Calculated properties

coherent rutile TiO2/ZrO2 multilayer with periodic (110) stacking, 1/3 cation-plane stacking, zero stress, Pm symmetry, ideal rutile axes a ≤ b
functional: r2SCAN+rVV10
remark: not checked against measurements; undoped rutile TiO2 comes out much too soft
average Ti polar off-centering along a: 0.126 Å
avg. Ti polar shift ∥ b: 0.126 Å
site-averaged Ti polar displacement δc: 0.030 Å

ZnInGaO4 (space group R3m), V on Zn's site, ordered model, charge +3, no free-carrier scattering, 1e20 defects/cm³, averaged over directions
functional: HSE06 (partly with r2SCAN force constants) + T-matrix and Boltzmann transport
remark: the same calculation in r2SCAN missed its lab check on dopants that give free carriers; the real, disordered material conducts heat much less well
κL (300 K, defect mass perturbation only): 25.2 W/m·K

amorphous SiO2 with 4.1 OH per nm², MoO2Cl2 adsorbed on a full inhibitor layer of butyltrihydroxysilane (bound by Si(nBu)(OH)3 + H* → SiC4H11O2* + H2O; 2.8 per nm²), 1.45 nm² cell
functional: ωB97M-V//r2SCAN+rVV10
remark: not checked against measurements; one patch of a glass that a learned potential made; the slab has a lower form
energy change on adsorption of the intact molecule (negative if bound): -1.07 eV

borophosphosilicate glass with three B and two P to 14 Si (modelled as Si28B6P4O75), reaction B-O + HF → B-F + H-O of one molecule with one B-O bond, at one 1.35 Å bond picked as typical, with the attacked B bonded to 3 O, and the leaving O to 1 B and 1 Si at an angle of 142° to the bond
functional: rev-vdW-DF2 on r2SCAN+rVV10 geometries
remark: the same calculation in r2SCAN+rVV10 missed its lab check on reaction energies; the glass is a bond-switching model
energy change on reaction, starting from the free gas and the gas-free glass (negative when favoured): -0.32 eV

tetragonal (P42/nmc) Hf0.5Zr0.5O2 with Y on 6.25% of the cation sites and compensating vacancies on 1.56% of the O sites, stress-free, one quasi-random Hf15Zr15Y2O63 cell
functional: HSE06 on r2SCAN+rVV10 geometries
remark: the same calculation in r2SCAN+rVV10 missed its lab check
energy relative to the polar o-phase (Pca2_1): 22.7 meV per formula unit

bare Mo(110), one impact of a neutral 15 eV Ar atom, incident along the normal, aimed at a point 0.1 Å from the middle of the widest gap between the top atoms, on a line that passes 1.56 Å from Mo at the top and 1.72 Å from Mo at the top, slab at 0 K, depths below the host's highest atom, negative above it
functional: r2SCAN molecular dynamics
remark: one trajectory, not a mean
slab KE at t = 49.9 fs: 4.58 eV
slab KE at t = 77.5 fs: 5.26 eV
slab KE at t = 96.1 fs: 4.23 eV
slab KE at t = 113.1 fs: 3.72 eV
slab KE at t = 129.8 fs: 2.72 eV
slab KE at t = 146.4 fs: 2.66 eV

periodic (111) heterostructure of alternating SrTiO3 and LaScO3 perovskite layers, 2 and 2 cation planes in turn, stress-free, space group P1, pseudocubic axes a ≤ b ≤ c, single domain at 0 K and fixed strain
functional: r2SCAN+rVV10 with PBEsol's Born charges and ε∞
remark: this method missed its lab check; the cell is polar, so this may be a frozen ferroelectric's response; omits the quantum motion that keeps real SrTiO3 non-polar
average total (electronic + ionic) dielectric constant: 48.3
out-of-plane εs: 49.9
a-axis static dielectric constant: 48.4
static relative permittivity along the b axis: 47.3
static dielectric constant along c: 49.1

an O vacancy in amorphous In-Zn oxide (In:Zn = 1:1), 162-atom sample no. 1, Fermi level at the conduction band minimum, against ½O2
functional: HSE06 (relaxed in HSE06)
remark: a learned potential made the glass; not checked against measurements
formation energy at the most stable site in charge state 0: 2.34 eV

W lattice-matched in-plane to an Nb(100) substrate
functional: r2SCAN+rVV10
biaxial misfit strain relative to the film's own bcc (100) plane (tensile positive): 4.2 %

isolated system of one neutral aluminum atom and one neutral cadmium atom, lowest electronic state found, relative to the separated-atom limit
functional: scalar-relativistic PBE0
remark: not checked against measurements
pair potential V(r) at r = 0.2 Å: 11137.0 eV
pair potential V(r) at r = 0.25 Å: 6843.3 eV
pair potential V(r) at r = 0.3 Å: 4525.6 eV
pair potential V(r) at r = 0.35 Å: 3157.0 eV
pair potential V(r) at r = 0.4 Å: 2240.7 eV
pair potential V(r) at r = 0.45 Å: 1608.2 eV

gaseous W(CO)4(PF3)⁺, cation of: tetracarbonyl(trifluorophosphine)tungsten
functional: ωB97M-V//ωB97X-D3(BJ)
multiplicity of the electronic ground state: 2

W (110), bare, reaction Hf(NEtMe)4 → C12H31HfN4* + H* (by C-H scission; Hf(NEtMe)4 = tetrakis(ethylmethylamido)hafnium) at a full inhibitor layer of butanal (bound by butanal → C4H7O* + ½ H2; 4.0 per nm²), 1.48 nm² supercell
functional: r2SCAN+rVV10
remark: not checked against measurements; an unconfirmed saddle
transition-state level, with the zero of energy at the separated reactants: 1.29 eV
energy barrier with respect to the adsorbed state: 2.04 eV
shift of the transition-state energy by the inhibitor, inhibited less uninhibited surface, each at its best site: 4.70 eV